Computed values

Calculations on ThZrTiO$_6$ in No. 8 with r2SCAN+rVV10 yield a harmonic mean of the directional hole effective masses of 1.562 m0.

Calculations on a freestanding sheet of ScGeBiTe$_4$ (under an in-plane biaxial strain of +1%) with HSEsol yield a calculated min. direct gap of 1.205 eV and a harmonic mean of the directional hole effective masses of 0.463 m0.

Calculations on C$_2$H$_9$N$_{11}$O$_8$ in No. 15 with PET-OMAD-S+D3(BJ) (machine-learned potential) yield a lowest zone-centre optic mode frequency (negative when imaginary) of -55.22 1/cm.

With HSE06, we obtain for Ta2Pt2AlIn in P-4m2 a bulk modulus K of 186 GPa.

With HSE06, we obtain for Sr$_2$ZrPbO$_6$ in No. 14 a calculated min. direct gap of 4.027 eV.

With PET-OMat-S (machine-learned potential), we obtain for InGa$_2$Al$_3$N$_6$ in No. 38 an enthalpy of formation of -0.63 eV atom⁻¹.

Calculations on Y$_2$MnNi$_4$P$_3$ in No. 115 with HSE06 (remark: doubtful: it includes the strain energy of another functional's geometry) yield an enthalpy of formation of -0.97 eV atom⁻¹.

With HSE06, we obtain for Ga2Bi2Te5 in P-3m1 a calculated band gap of 0.00 eV.